Simulation summary

DD-PBE0 on HSE06 geometries run on wurtzite AlN [P63mc], Zn on Al's site next to Zr on Al's site, charge -1, spin 1/2, about Cs symmetry, nucleus: Al with 4 N at 1.87 to 1.88 Å, 2.95 Å from the atom with the most spin, mean of 2 alike (remark: the isotropic part lacks core polarization) finished: isotropic hyperfine parameter a for ²⁷Al = 13.9 MHz, axial part b of the aluminum-27 hyperfine interaction (A∥ = A_iso + 2b) = 0.56 MHz
DD-PBE0 on HSE06 geometries run on α-Al2O3 [R-3c], Cl on O's site next to Hf on Al's site, charge +1, spin 1/2, about C1 symmetry, nucleus: Al with 5 O at 1.77 to 2.04 Å and 1 Cl at 2.13 Å, 4.06 Å from the atom with the most spin (remark: the isotropic part lacks core polarization) finished: isotropic hyperfine parameter a for ²⁷Al = 41.3 MHz, axial part b of the aluminum-27 hyperfine interaction (A∥ = A_iso + 2b) = 2.21 MHz